Computed values

1. Sr₃LaMgIn₃ (space group R3m): mBEEF (remark: doubtful: it includes the strain energy of another functional's geometry) mixing enthalpy with respect to R3̄m La₄MgIn₃ and R3̄m Sr₄MgIn₃ 12.40 meV per atom